Calculated properties

Task: estimate the PET-OMat-S (machine-learned potential) result for Ti2NiTe4 (space group C2/m) (remark: without LO-TO splitting).
Answer: highest zone-center phonon 248 cm⁻¹

Task: estimate the PBEsol+DMFT result for VMo3S8 (space group P-6m2).
Answer: largest lasting moment of a d shell in the paramagnet 0.476 μB, largest instantaneous moment of a d shell 1.813 μB and mass enhancement of the quasiparticles 1.430

Q: What does GGA-PBEsol give for C15 Co2Nb (space group Fd-3m)?
A: The Poisson's ratio (Hill average) is 0.286, the longitudinal speed of sound in a polycrystal is 6.747 km/s, the transverse speed of sound in a polycrystal is 3.695 km/s and the elastic Debye temperature is 532.4 K.
Experiment gives it a Debye temperature of 495 K (MgCu2 type, calorimetric, extrapolated to 0 K).

Q: What does r²SCAN give for antimony(III) iodide (SbI3) (space group P-31m) (on the lattice of RuI3)?
A: The computed smallest direct gap is 1.460 eV.
Measurements on unstrained SbI3 (R-3) find a band gap of 2.3 eV.

Task: estimate the GGA-PBEsol result for MgAgCaSr (space group Cm).
Answer: volume 30.8 Å³ per atom

Task: estimate the SOGGA result for MgCdSe2 (space group I-42d).
Answer: shear modulus (Hill average) 14.40 GPa, Young's modulus (Hill average) 39.46 GPa, elastic constant C11 60.94 GPa, elastic constant C12 45.09 GPa and elastic constant C13 45.32 GPa

Task: estimate the PBEsol+DMFT result for BiMnRbCl6 (space group P312).
Answer: largest lasting moment of a d shell in the paramagnet 4.858 μB and largest instantaneous moment of a d shell 4.872 μB

Q: What does r²SCAN give for ZrBaPI (space group R3m)?
A: The mean Fermi velocity is 1.660 10⁵ m/s.

Task: estimate the r²SCAN result for InMo3O9 (space group P6mm) (+1.2% uniaxial strain along [0001]).
Answer: magnetic moment 0.08 μB per atom

Task: estimate the r2SCAN+D3(BJ) result for CSe (space group Pnma).
Answer: volume 27.1 Å³ per atom

Q: What does GGA-PBEsol give for FeCaF5 (space group Immm) (remark: doubtful: it relaxed to a cell whose proportions differ from the given one's by over 8%)?
A: The largest spin moment on one atom is 3.836 μB.

Q: What does MACE-MPA-0 (machine-learned potential) give for PbMg4 (space group P-3m1)?
A: The formation energy is 0.02 eV per atom.

Q: What does r2SCAN+D4+SOC give for ordered FrZn0.5Cd0.5As (space group P-6m2) (+1.5% biaxial strain in the (0001) plane, other dimensions held)?
A: The energy relative to the unstrained cell is 4.638 meV/atom and the mean in-plane stress, positive in tension is 1.415 GPa.

Task: estimate the LDA result for L12 AlPt3 (+1% biaxial strain in the (111) plane).
Answer: density of states within about 0.2 eV of the Fermi level 0.683 states/eV per atom and mean Fermi velocity 3.803 10⁵ m/s

Q: What does LAK give for PtRu2Zr3 (space group P4/mmm) (+3% biaxial strain in the (001) plane, other dimensions held)?
A: The density of states within about 0.2 eV of the Fermi level is 0.682 states/eV per atom.

Q: What does HSE06 give for ordered Ba0.25Ca0.75O (space group Cmmm) (at 4.5 GPa)?
A: The lattice constant a is 7.019 Å, the lattice constant b is 9.888 Å, the lattice constant c is 3.477 Å, the density is 4.425 g/cm³, the mean distance to the nearest neighbour is 2.420 Å and the shortest distance from O to its first shell of neighbours is 2.365 Å.

Task: estimate the SOGGA result for Al3Ni2CoZr2Hf (space group Amm2) (+2% biaxial strain in the (001) plane).
Answer: volume 15.6 Å³ per atom

Q: What does r2SCANh give for beta-cobalt tetraborate (spins ferromagnetic)?
A: The magnetic moment is 0.25 μB per atom.

Q: What does SevenNet-0 (machine-learned potential) give for Co5IrSc6 (space group Cmmm) (+1.5% uniaxial strain along [001])?
A: The volume is 15.6 Å³ per atom.

Q: What does HSE06 give for PdAgF4 (space group C2/m)?
A: The volume is 15.5 Å³ per atom.

Task: estimate the PET-MAD-S 1.6 (machine-learned potential) result for PdPt4MgSb (space group P4/mmm).
Answer: formation energy -0.52 eV per atom

Task: estimate the GGA-PBEsol result for Fe3Cu (space group Fm-3m).
Answer: formation energy 0.17 eV per atom

Task: estimate the CAM-B3LYP+SOC result for C6H6In2Cl2Se4 (space group P-1) (at 1 GPa).
Answer: computed smallest direct gap 6.964 eV

Task: estimate the r²SCAN result for NiAuS2 (space group P2/c).
Answer: volume 17.0 Å³ per atom